Calculated properties

DFT (r2SCAN) run on RhNi6Co (P4/mmm) finished: Vzz at the Co nucleus = 4.96 ×10²¹ V/m², EFG asymmetry (Co) = 0.00, absolute value of eQV_zz/h at the cobalt nucleus = 50.3 MHz, highest ν_NQR(Co) = 10.8 MHz, Vzz at the Rh nucleus = -0.67 ×10²¹ V/m², EFG asymmetry (Rh) = 0.00
r²SCAN+rVV10 run on C6H10Cl2Cu2N2O2 (C2/c) finished: average electron effective mass = 4.20 m0